Calculated properties

## CaO₆Sb₂Sn (space group R3, no. 146)
MACE-MPA-0 (machine-learned potential) results
lowest optical phonon at the zone centre (negative if imaginary): 50.55 cm⁻¹

## PdAuZn (space group I4mm), +1.5% biaxial strain in the (001) plane
DFT (LDA) results
density of states within about 0.2 eV of the Fermi level: 0.331 states/eV per atom
mean Fermi velocity: 8.210 10⁵ m/s
energy relative to the unstrained cell: 1.246 meV/atom
mean in-plane stress, positive in tension: 1.044 GPa